First-principles data

Ru(tmm)(CO) adsorbed on Ru/Si-terminated CsCl-type RuSi(110), tmm: trimethylenemethane by RPBE//rev-vdW-DF2 (remark: the same calculation in rev-vdW-DF2 missed its lab check) → formation energy (against Ru(s), CH4(g), H2O(g) and H2(g)) 6.86 eV
N substituting for one Ti atom at a depth of 1.8 Å in Si-terminated C54 TiSi₂(111), axes a < b < c, N relaxes off the site by rev-vdW-DF2 (remark: the clean surface is partly reconstructed; metastable, as the impurity lies over 1 eV lower away from the site) → height of N above the clean surface's top atoms -2.58 Å, displacement of N from the lattice site 1.46 Å, distance from N to the nearest Si 1.82 Å, Bader charge of N -2.09 e, largest displacement of a host atom 0.34 Å
an O vacancy with added H near the interface of amorphous HfO2 on amorphous In3GaZn2O8, 0.5 Å into the amorphous In3GaZn2O8 from interface 2 by DFT-HSE06 (remark: one site in one model; the defect moves or rebonds away from this site; a lower structure may be missing; the passivant doesn't stay bonded at the defect; includes a wider rearrangement of the stack; not checked against measurements) → passivation reaction energy (negative if exothermic) exchanging atoms with H2 molecules (Fermi level at mid-gap of amorphous In3GaZn2O8) -1.43 eV
cubic rocksalt (B1) AlN with 2.08% boron substitution on the cation sublattice, stress-free, one quasi-random Al47BN48 cell by DFT-PBEsol (remark: not checked against measurements) → lattice constant a 4.047 Å
4H-SiC [P63mc], interstitial Mo, 4H polytype, neutral, averaged over directions by r2SCAN + T-matrix and Boltzmann transport (remark: this method missed its lab check) → lattice thermal conductivity at 300 K (1e17 defects/cm³) 427 W/(m K), lattice thermal conductivity at 300 K (1e18 defects/cm³) 408 W/(m K), lattice thermal conductivity at 300 K (1e19 defects/cm³) 309 W/(m K), lattice thermal conductivity at 300 K (1e20 defects/cm³) 145 W/(m K)
β-Ga₂O₃, complex of a missing oxygen atom and a magnesium substitutional on gallium, charge 0, spin 1/2, on the O site with 3 Ga at a mean 1.91 Å and the Ga site with 6 O at a mean 2.00 Å, about C1 symmetry, nucleus: O with 3 Ga at 1.88 to 2.04 Å and 1 Mg at 2.11 Å, 4.26 Å from the atom with the most spin by DFT-HSE06 (remark: this charge is never the stable one) → isotropic ¹⁷O hyperfine coupling a -15.3 MHz, axial ¹⁷O hyperfine coupling b (A∥ = a + 2b) -1.60 MHz, quadrupole coupling eQVzz/h of ¹⁷O -3.64 MHz, field-gradient asymmetry η 0.79, net spin on the atom (in its Voronoi cell) 0.012 electrons, net s spin on the atom (in its PAW sphere) 0.002 electrons
CH on Se's site in free-standing monolayer InSe by r2SCAN+rVV10 → most stable charge with Fermi level in mid gap -1 e
gas-phase reaction SnF3Cl → SnF2Cl + F by a collision-limit estimate on r2SCAN-D4//PBE0-D3(BJ) (remark: not checked against measurements) → log10 of an upper bound on the high-pressure rate constant in s⁻¹ (200 °C) -30.9, log10 of an upper bound on the high-pressure rate constant in s⁻¹ (300 °C) -22.5, log10 of an upper bound on the high-pressure rate constant in s⁻¹ (400 °C) -16.5
the reaction OH* → H* + O* on Ru(0001) by optB88-vdW//rev-vdW-DF2 (remark: not checked against measurements) → reaction energy (each species adsorbed separately) -0.70 eV
reaction TaF5(g) + H2(g) + NH3(g) → TaN(s) + 5 HF(g) by r2SCAN+rVV10//rev-vdW-DF2 (remark: this method missed its lab check, putting depositions too far uphill) → electronic reaction energy 3.77 eV, reaction free energy with each gas at 1 bar (200 °C) 2.64 eV, reaction free energy with each gas at 1 bar (300 °C) 2.40 eV, reaction free energy with each gas at 1 bar (400 °C) 2.16 eV
gas-phase dissociation W(OMe)4 → W(OMe)3 + OCH3 by r2SCAN-D4//ωB97X-D3(BJ) (remark: not checked against measurements) → bond dissociation energy at 0 K 4.14 eV
L12 ScAl₃, titanium substitutional on aluminum by RPBE (remark: not checked against measurements) → lowest principal value of the elastic dipole (positive if it expands the crystal) 2.1 eV, middle principal value of the elastic dipole (positive if it expands the crystal) 2.1 eV, highest principal value of the elastic dipole (positive if it expands the crystal) 5.3 eV
hydroxylated α-cristobalite SiO₂(101) (single silanols, 4.9 OH/nm²), surface O atom (bonded to H and Si, and to Hf of the adsorbate; level with the adsorbate-free surface's top heavy atom) beside the adsorbed product of the step O-HfCl2(OH)* + H2O → O-HfCl(OH)2* + HCl (earlier: HfCl4 binds at O-H and loses Cl as HCl, then H2O replaces the grafted group's Cl with OH, releasing HCl), coverage 0.61 per nm² by HSE06 ΔSCF on r2SCAN+rVV10 geometries (remark: its lab check passed, but had no case like this; the product may have lower forms) → core-level O 1s binding energy (from the vacuum level of the adsorbate-free surface, calibrated to one measured line) 539.69 eV, core-level O 1s binding-energy shift (relative to the substrate's own line) 1.74 eV
the reaction cyclo[C(CHCH)CCCHCH]* → cyclo[C(CH)CCCHCH]* + CH* on Si-terminated NiSi2(111) by harmonic transition-state theory on rev-vdW-DF2 (remark: this method missed its lab check on barriers; the surface itself rearranges) → log10 of the forward rate constant in s⁻¹ (200 °C) -6.1, log10 of the forward rate constant in s⁻¹ (300 °C) -2.9, log10 of the forward rate constant in s⁻¹ (400 °C) -0.7, log10 of the backward rate constant in s⁻¹ (300 °C, per site at unit coverages) 9.2
the reaction cyclo[CH2CH2CHCHCH]* → CpH* + H* on Si-terminated HfSi(210) (axes b < c < a) by harmonic transition-state theory on rev-vdW-DF2 (remark: this method missed its lab check on barriers) → log10 of the forward rate constant in s⁻¹ (200 °C) 7.6, log10 of the forward rate constant in s⁻¹ (300 °C) 8.6, log10 of the forward rate constant in s⁻¹ (400 °C) 9.3, log10 of the backward rate constant in s⁻¹ (300 °C, per site at unit coverages) 8.2
gas-phase dissociative electron attachment e⁻ + BMeBr2 → BBr2 + CH3⁻ by CCSD(T)//ωB97X-D3(BJ) (remark: not checked against measurements) → thermochemical threshold energy at 0 K 4.38 eV